F on O's site next to interstitial H in α-Al2O3 (space group R-3c) (net spin 1 μB at charge +1 and 0 μB at charge 0) was studied in HSE06 + one-dimensional multiphonon theory (remark: one charge is never the lowest (negative U); one vibration describes it poorly; other routes probably dominate; such values missed their lab check badly, and real capture can be far faster), where its electron capture cross-section σn at 300 K via direct multiphonon emission, defect charge q = +1 before capture equals 1.8e-17 cm², its electron capture cross-section σn at 150 K via direct multiphonon emission, defect charge q = +1 before capture equals 1.7e-17 cm², its electron capture cross-section σn at 450 K via direct multiphonon emission, defect charge q = +1 before capture equals 3.2e-17 cm², its electron trapping coefficient at 300 K via direct multiphonon emission, trap charge state +1 prior to capture equals 3.4e-10 cm³/s and its Eσ for electron capture near 300 K, initial charge state q = +1 equals 0.02 eV.

SiH2I2* dissociation to SiHI2* + H* over Si-precovered, Si-terminated Mo3Si(110) (8.9 adatoms/nm²) (supercell area of 1.35 nm²) was studied in r²SCAN+rVV10//rev-vdW-DF2 (remark: the same calculation in rev-vdW-DF2 missed its lab check on clean surfaces' barriers; DFT didn't follow the whole path), where its energy barrier for the surface reaction from the adsorbed initial state equals 0.19 eV and its Ea,app (from the gas-phase reactant) equals -0.45 eV.